First-principles data

rev-vdW-DF2 run on the reaction HI* → H* + I* on Mo(110) precovered with 2.9 (CH3)3CN per nm², 1.75 nm² cell (remark: this method missed its lab check on clean surfaces' barriers; the saddle is mainly another motion than the bond's breaking) finished: E_TS − E_IS, with the adsorbed reactant as initial state = 0.10 eV, E_TS − E(separately adsorbed products) = 2.72 eV
rev-vdW-DF2 run on bond scission in SiClCH3* to give CH3* and SiCl* on NiSi(010) with a mixed Ni–Si termination (axis convention b < a < c) (remark: this method missed its lab check) finished: E_TS − E_IS, with the adsorbed reactant as initial state = 0.74 eV
optB88-vdW//rev-vdW-DF2 run on dissociation of SiI2* into SiI* and I* on Si-terminated hexagonal MoSi2(10-11) (remark: the same calculation in rev-vdW-DF2 missed its lab check; the surface itself rearranges) finished: E_TS − E_IS, with the adsorbed reactant as initial state = 0.18 eV
r2SCAN+rVV10//rev-vdW-DF2 run on H atom transfer from adsorbed CH3CCHCCH2 to the Al-terminated Ni2Al3(10-11) surface, leaving CH3CCHCCH* (remark: the same calculation in rev-vdW-DF2 missed its lab check) finished: E_TS − E_IS, with the adsorbed reactant as initial state = 1.12 eV
RPBE//rev-vdW-DF2 run on step HCHO* → CH2* + O* on DMPD-precovered Ru(0001) (1.3 DMPD/nm²), 1.59 nm² cell, dmpd: 2,4-dimethylpentadienyl finished: E_TS − E_IS, with the adsorbed reactant as initial state = 1.08 eV, E_TS − E(separately adsorbed products) = 2.01 eV
r2SCAN+rVV10//rev-vdW-DF2 run on H loss from SiHCl3* to give SiCl3* and H* on the Si-terminated (10-12) facet of NbSi2 already carrying 5.2 I adatoms per nm², 1.53 nm² surface supercell (remark: the same calculation in rev-vdW-DF2 missed its lab check on clean surfaces' barriers; the surface itself rearranges) finished: E_TS − E_IS, with the adsorbed reactant as initial state = 1.00 eV
RPBE//rev-vdW-DF2 run on the reaction CH3C(C)O* → CH3CO* + C* on Pt(111) finished: E_TS − E_IS, with the adsorbed reactant as initial state = 1.23 eV
rev-vdW-DF2 run on reaction Al(CH3CH(CH2)CH3)2(MeCp)* → Al(CH3CH(CH2)CH3)2* + (MeCp)* on Al-terminated D023-ZrAl3(110) (remark: this method missed its lab check) finished: E_TS − E_IS, with the adsorbed reactant as initial state = 0.18 eV, saddle-point energy with respect to the gaseous reactant = -1.17 eV
optB88-vdW//rev-vdW-DF2 run on SiHCl3* → SiCl3* + H* on Si-terminated C54-TiSi2(111) with 13.2 F/nm² preadsorbed, 1.36 nm² surface supercell (remark: the same calculation in rev-vdW-DF2 missed its lab check on clean surfaces' barriers; the surface itself rearranges; the layer rearranges into a lower form than its reference; the barrier may be too high, as the path starts above the reactants' lowest state; counts from the reactant's rearranged layer; the top may be too high, as its layer is in a higher form than the reactant's; the search may have missed a lower arrangement of the layer; may include a further rebuilding of the surface; the layer is metastable) finished: E_TS − E_IS, with the adsorbed reactant as initial state = 2.24 eV
rev-vdW-DF2 run on reaction Cu(cyclo[CCHCHCHCH])* → Cu* + cyclo[CCHCHCHCH]* on Al/Cu-terminated θ-CuAl2(101) (remark: this method missed its lab check) finished: E_TS − E_IS, with the adsorbed reactant as initial state = 0.59 eV
rev-vdW-DF2 run on reaction Mo((CH3)3CN)2(N(CH3)2)2* → Mo((CH3)3CN)2(CH3NCH2)(N(CH3)2)* + H* on Si-terminated Mo3Si(110) (remark: this method missed its lab check) finished: E_TS − E_IS, with the adsorbed reactant as initial state = 0.92 eV
rev-vdW-DF2 run on the reaction Ti(N(CH3)2)2Cl2* → Ti(N(CH3)2)2Cl* + Cl* on Al-terminated γ-TiAl(110) precovered with 17.5 Al per nm², 1.37 nm² cell (remark: this method missed its lab check on clean surfaces' barriers) finished: E_TS − E_IS, with the adsorbed reactant as initial state = 0.28 eV, saddle-point energy with respect to the gaseous reactant = -1.32 eV, ΔE_a,app (covered − clean), with gas-phase reference states = 0.45 eV
RPBE//rev-vdW-DF2 run on elementary step CH3CH* + * → CH3* + CH* on Ir(100) finished: E_TS − E_IS, with the adsorbed reactant as initial state = 1.26 eV
rev-vdW-DF2 run on the reaction CO2* → CO* + O* on Rh(211) precovered with 9.4 CO per nm², 1.07 nm² cell (remark: this method missed its lab check on clean surfaces' barriers) finished: E_TS − E_IS, with the adsorbed reactant as initial state = 1.32 eV, E_TS − E(separately adsorbed products) = 0.98 eV, saddle-point energy with respect to the gaseous reactant = 1.13 eV
RPBE//rev-vdW-DF2 run on decomposition of adsorbed SiClN(CH3)2 to adsorbed SiN(CH3)2 and adsorbed Cl on silicon-terminated HfSi(210) (indexed with b < c < a) finished: E_TS − E_IS, with the adsorbed reactant as initial state = 0.26 eV
RPBE//rev-vdW-DF2 run on Hf(NH)I4* dissociation into HfI4* and NH* on the Hf/N-terminated HfN(100) surface (remark: the saddle has no imaginary mode on a rigid slab) finished: E_TS − E_IS, with the adsorbed reactant as initial state = 2.07 eV
rev-vdW-DF2 run on OH* → H* + O* on tetragonal WSi2(112), Si termination, O precoverage 14.5 nm⁻², 1.24 nm² surface supercell (remark: this method missed its lab check on clean surfaces' barriers; the surface itself rearranges; the layer rearranges into a higher form than its reference, and a lower one may exist; the layer has a lower arrangement that the search missed; the layer rearranges into a lower form than its reference; may include a further rebuilding of the surface) finished: E_TS − E_IS, with the adsorbed reactant as initial state = 2.02 eV
r2SCAN+rVV10//rev-vdW-DF2 run on elementary step Al(CH3)2Cl* → Al(CH3)2* + Cl* on NiAl(110) (Al/Ni termination, Ni precoverage 22.4 nm⁻²), 0.94 nm² surface supercell (remark: the same calculation in rev-vdW-DF2 missed its lab check on clean surfaces' barriers; the surface itself rearranges; may include the slab's own magnetism; the program warned about an electronic state; the layer rearranges into a higher form than its reference, and a lower one may exist) finished: E_TS − E_IS, with the adsorbed reactant as initial state = 0.34 eV
r2SCAN+rVV10//rev-vdW-DF2 run on Cu(C2H5)* → Cu(C2H4)* + H* on η2-CuAl(001) (Al/Cu-terminated, axis convention b < c < a) (remark: the same calculation in rev-vdW-DF2 missed its lab check; the barrier may be too low, as DFT didn't follow the whole path) finished: E_TS − E_IS, with the adsorbed reactant as initial state = 0.91 eV
rev-vdW-DF2 run on the reaction Ti(N(CH3)2)2(NH3)(Cp)* → Ti(HN(CH3)2)(N(CH3)2)(NH2)(Cp)* on N/Ti-terminated TiN(100) (remark: this method missed its lab check; only an estimate, as no saddle converged; further bonds break past the saddle) finished: E_TS − E_IS, with the adsorbed reactant as initial state = 1.20 eV
r2SCAN+rVV10//rev-vdW-DF2 run on reaction AlH(N(CH3)2)2* → Al(N(CH3)2)2* + H* on Al/Ru-terminated RuAl(110) (remark: the same calculation in rev-vdW-DF2 missed its lab check; the slab's lower magnetic state isn't used; the top lies below the separated reactants or products) finished: E_TS − E_IS, with the adsorbed reactant as initial state = 0.14 eV, saddle-point energy with respect to the gaseous reactant = -3.78 eV
r2SCAN+rVV10//rev-vdW-DF2 run on SiH3CH3* → SiH2CH3* + H* on Si-terminated CoSi2(111) with 3.4 EtCp nm⁻² preadsorbed, 1.49 nm² surface supercell (remark: the same calculation in rev-vdW-DF2 missed its lab check on clean surfaces' barriers; the layer has a lower arrangement that the search missed; the barrier may be too high, as the path starts above the reactants' lowest state) finished: E_TS − E_IS, with the adsorbed reactant as initial state = 1.43 eV, saddle-point energy with respect to the gaseous reactant = 1.11 eV
r2SCAN+rVV10//rev-vdW-DF2 run on the reaction Al(Me-amd)(CH3)* → Al(Me-amd)* + CH3* on Cu(111), Me-amd: N,N'-dimethylacetamidinate (remark: the same calculation in rev-vdW-DF2 missed its lab check) finished: E_TS − E_IS, with the adsorbed reactant as initial state = 0.87 eV
RPBE//rev-vdW-DF2 run on F loss from TaF5* to give TaF4* and F* on the Al-terminated (110) facet of Al3Ta already carrying 17.2 H adatoms per nm², 1.4 nm² surface supercell (remark: the surface itself rearranges; the search may have missed a lower arrangement of the layer; may include a further rebuilding of the surface) finished: E_TS − E_IS, with the adsorbed reactant as initial state = 0.66 eV